HSE06 gives SrCa4MgO6 (No. 12) a mixing energy relative to SrCa5O6 and SrMg5O6 in the C2/m structure of 39.07 meV atom⁻¹.

HSE06 gives SrCa2Mg3O6 (No. 12) a mixing energy relative to SrCa5O6 and SrMg5O6 in the C2/m structure of 60.62 meV atom⁻¹.